When the gas-phase oxidative addition NbCp(CO)3 + H2 → NbH2Cp(CO)3 is calculated with ωB97X-D3(BJ), the reaction entropy ΔSr (298 K, 1 bar) is -120.8 J/(mol K) and the change in zero-point energy on reaction is 11.2 kJ/mol. We ran ωB97X-D3(BJ) on gas-phase abstraction from ZnCl2 by atomic hydrogen to form ZnCl and HCl and found that its reaction entropy ΔSr (298 K, 1 bar) is 42.4 J/(mol K) and its change in zero-point energy on reaction is 13.6 kJ/mol. We ran ωB97X-D3(BJ) on the protolytic elimination of HCl from CuCl + H2O2 to form Cu(OOH) in the gas phase and found that its reaction entropy ΔSr (298 K, 1 bar) is 6.5 J/(mol K) and its change in zero-point energy on reaction is -12.4 kJ/mol. We ran ωB97X-D3(BJ) on the gas-phase reaction CH3CH2OH + Si(NH2)(OSiH3)3 → NH3 + Si(OSiH3)3(OCH2CH3) (second reactant: a molecular model of an amino group on oxide; surface modeled: silicon oxynitride) and found that its reaction entropy ΔSr (298 K, 1 bar) is -33.5 J/(mol K) and its change in zero-point energy on reaction is -0.5 kJ/mol. We ran ωB97X-D3(BJ) on the gas-phase reaction Hf(CH3O)3Cp + SiH3NHSiH3 → Hf(N(SiH3)2)(CH3O)2Cp + CH3OH (second reactant: a molecular model of an imide bridge; surface modeled: silicon nitride) and found that its reaction entropy ΔSr (298 K, 1 bar) is -36.1 J/(mol K) and its change in zero-point energy on reaction is 2.1 kJ/mol. We ran ωB97X-D3(BJ) on the gas-phase abstraction Pt(CH3)2(cod) + OH → Pt(CH2)(CH3)(cod) + H2O (cod: 1,5-cyclooctadiene) and found that its reaction entropy ΔSr (298 K, 1 bar) is 12.7 J/(mol K) and its change in zero-point energy on reaction is -0.9 kJ/mol. When the formation of RhH(SiH3)Cl(PF3)2 from RhCl(PF3)2 and SiH4 by gas-phase oxidative addition is calculated with ωB97X-D3(BJ), the reaction entropy ΔSr (298 K, 1 bar) is -131.1 J/(mol K) and the change in zero-point energy on reaction is 5.6 kJ/mol. When the exchange reaction RuCl2(CO)3(g) + Si2H6(g) → RuHCl(CO)3(g) + SiH3SiH2Cl(g) is calculated with ωB97X-D3(BJ), the reaction entropy ΔSr (298 K, 1 bar) is 21.3 J/(mol K) and the change in zero-point energy on reaction is 2.7 kJ/mol. We ran ωB97X-D3(BJ) on the gas-phase abstraction Rh(acac)(cod) + H → Rh(CH3C(O)CHC(CH2)O)(cod) + H2 (acac: acetylacetonate, cod: 1,5-cyclooctadiene) and found that its reaction entropy ΔSr (298 K, 1 bar) is 18.6 J/(mol K) and its change in zero-point energy on reaction is -8.6 kJ/mol. When the gas-phase reaction Mo(CO)5 + Si(OH)2(OSiH3)2 → MoH(OSi(OH)(OSiH3)2)(CO)5 (second reactant: a molecular model of a geminal silanol; surface modeled: silica) is calculated with ωB97X-D3(BJ), the reaction entropy ΔSr (298 K, 1 bar) is -194.6 J/(mol K) and the change in zero-point energy on reaction is -4.4 kJ/mol. When the gas-phase oxidative addition Rh(MeCp) + H2O → RhH(MeCp)(OH) is calculated with ωB97X-D3(BJ), the reaction entropy ΔSr (298 K, 1 bar) is -161.9 J/(mol K) and the change in zero-point energy on reaction is 5.8 kJ/mol. We ran ωB97X-D3(BJ) on the gas-phase oxidative addition Ru(chd)(CO)2 + HI → RuH(chd)I(CO)2 (chd: 1,3-cyclohexadiene) (remark: a species has a lower, rearranged form; the path may end in a higher isomer of the product) and found that its reaction entropy ΔSr (298 K, 1 bar) is -162.9 J/(mol K) and its change in zero-point energy on reaction is 12.7 kJ/mol. When the gas-phase reaction MoH2Cp2 + cyclo[OSiH2OSiH2OSiH2OSiH2] → MoH(OSiH2OSiH2OSiH2OSiH3)Cp2 (second reactant: a molecular model of a siloxane ring of four Si; surface modeled: silica) is calculated with ωB97X-D3(BJ), the reaction entropy ΔSr (298 K, 1 bar) is -177.8 J/(mol K) and the change in zero-point energy on reaction is 5.1 kJ/mol. When the gas-phase reaction WCl5 + SiH3OSiOSiH3 → W(SiCl(OSiH3)2)Cl4 (second reactant: a molecular model of a twofold Si, which is a silylene; surface modeled: silica) is calculated with ωB97X-D3(BJ) (remark: the new group bends back onto the metal, which a surface may not allow; the bond is only partly broken in the product), the reaction entropy ΔSr (298 K, 1 bar) is -194.9 J/(mol K) and the change in zero-point energy on reaction is 9.0 kJ/mol. When the gas-phase formation of In(SiH3)Cl2 and SiH3Cl from InCl3 and Si2H6 by silylation is calculated with ωB97X-D3(BJ), the reaction entropy ΔSr (298 K, 1 bar) is 15.9 J/(mol K) and the change in zero-point energy on reaction is 2.1 kJ/mol. When the gas-phase ligand exchange Ir(CH2CHCHCH2)Cp + AlH3 → IrH(CH2CHCHCH2) + AlH2Cp is calculated with ωB97X-D3(BJ), the reaction entropy ΔSr (298 K, 1 bar) is 51.4 J/(mol K) and the change in zero-point energy on reaction is 0.8 kJ/mol.